DFT results

formula, space group, case, measured, theory, remark, result
tetragonal VRuPt2, #123, -, -, WC, -, density of states within about 0.2 eV of the Fermi level 0.959 states/eV per atom; mean Fermi velocity 3.330 10⁵ m/s; spin polarisation near the Fermi level 33.01 %; largest spin moment on one atom 0.412 μB
Pd2InAl2, C2/m, -, -, r2SCAN, -, lattice constant a 7.631 Å; lattice constant b 4.405 Å; lattice constant c 5.186 Å; density 7.270 g/cm³; mean distance to the nearest neighbour 2.522 Å; mean distance from In to its 6 nearest neighbours 2.691 Å
Ga2B2P3Sb, R3m, -, -, PET-MAD-S 1.6 (machine-learned potential), -, lowest optical phonon at the zone centre (negative if imaginary) 69.37 cm⁻¹; mean lattice thermal conductivity at 300 K 34.04 W/(m K); lattice thermal conductivity across the c axis at 300 K 40.60 W/(m K); lattice thermal conductivity along the c axis at 300 K 20.93 W/(m K); mean lattice thermal conductivity at 300 K with a single isotope of each element 35.73 W/(m K)
Lu4SnC2Bi, P-6m2, -, -, AM05, -, density of states within about 0.2 eV of the Fermi level 0.350 states/eV per atom
BeSiP2, I-42d, -, -, r2SCAN, -, bulk modulus 100 GPa
orthorhombic NiAu2Ga, #47, -, -, r2SCAN, -, density of states within about 0.2 eV of the Fermi level 0.555 states/eV per atom; mean Fermi velocity 5.439 10⁵ m/s
Lu2B2O4SeS, Cm, -, -, r2SCAN+D3(BJ), -, mean electronic relative permittivity 3.857; long-wavelength refractive index (mean over directions) 1.964
PdInBi, P63mc, -, -, PBEsol, without LO-TO splitting, top optical phonon 156 cm⁻¹
Co4As4SeS3, R3, -, -, PBEsol, -, energy of formation -0.53 eV per atom
tetragonal Sr2Li2CoO2S2, #139, -, -, PBEsol, -, energy of formation -1.77 eV per atom
MgHgZn2S4, R3m, -, -, r2SCAN, -, volume 21.8 Å³ per atom
monoclinic K2HOCl, #11, -, -, MACE-MPA-0 (machine-learned potential), -, energy of formation -1.70 eV per atom
NiZn8, I4/mmm, -, -, PET-OMat-S (machine-learned potential), -, shear modulus (Hill average) 17.93 GPa; Young's modulus (Hill average) 50.24 GPa; elastic constant C11 108.7 GPa; elastic constant C12 67.73 GPa; elastic constant C13 75.85 GPa; elastic constant C33 104.5 GPa
triclinic As5P3, #1, -, -, rVV10, -, volume 23.1 Å³ per atom
monoclinic Ag2CO3 (silver carbonate), #11, biaxially strained by +0.75% in the (010) plane, "unstrained Ag2CO3 (monoclinic, P21/m): band gap 2.5 eV", mBJ, -, theoretical band gap 1.83 eV
orthorhombic Zr2Co2Cu, #71, -, -, PBEsol, -, energy of formation -0.30 eV per atom
trigonal CaRh2O6, #162, -, -, r2SCAN, doubtful, elastic constant C44 38.30 GPa; Poisson's ratio (Hill average) 0.374; longitudinal speed of sound in a polycrystal 5.483 km/s; transverse speed of sound in a polycrystal 2.456 km/s; elastic Debye temperature 354.2 K
cubic Hf3As4, #220, -, -, mBEEF, -, energy of formation -0.83 eV per atom
Y2Mn2CoNiGe4, C222, -, -, optB88-vdW, -, density of states within about 0.2 eV of the Fermi level 0.864 states/eV per atom; spin polarisation near the Fermi level -6.44 %; largest spin moment on one atom 2.794 μB
orthorhombic Mg2RuCd, #44, -, -, r2SCAN-L, -, volume 17.3 Å³ per atom
LaY3Sb2Se2, Pm, -1% biaxial strain in the (100) plane, -, HSE06, -, "density of states within about 0.2 eV of the Fermi level 0.323 states/eV per atom; energy relative to the unstrained cell 1.809 meV/atom; mean in-plane stress, positive in tension -1.053 GPa"
cubic TiNbV4, #216, -, -, SevenNet-0 (machine-learned potential), -, energy of formation -0.03 eV per atom
monoclinic ScGe (scandium monogermanide), #11, -, -, PBEsol, -, volume 18.6 Å³ per atom
triclinic LaGd2Al3Te6, #1, -, -, TPSSh, -, largest spin moment on one atom 6.788 μB
tetragonal ScZrP2, #141, -, -, r2SCAN, -, density of states within about 0.2 eV of the Fermi level 0.337 states/eV per atom
BaMgAl, I4/mmm, -1% uniaxial strain along [110], -, PBEsol, without LO-TO splitting, top optical phonon 295 cm⁻¹
trigonal Mn2OsC6As6, #162, -, -, r2SCAN+SOC, -, "density of states within about 0.4 eV of the Fermi level 0.138 states/eV per atom; largest spin moment on one atom 4.239 μB; largest orbital moment on one atom, in size 0.027 μB"
CdHgTe2, Pmc21, -, -, r2SCAN, -, volume 35.4 Å³ per atom
EuSrSb2As2, Pm, -, -, LDA+U, -, net moment 1.15 μB per atom
monoclinic Na2LiCe3S6, #12, -, -, r2SCAN, -, largest spin moment on one atom 0.991 μB; energy of mixing from NaCeS2 and LiCeS2 in the R-3m structure 5.905 meV/atom
rhombohedral Ta2CoNi3, #166, -, -, r2SCAN, -, volume 12.5 Å³ per atom
MgCd2Te3, P-3m1, -, -, WC, -, volume 26.6 Å³ per atom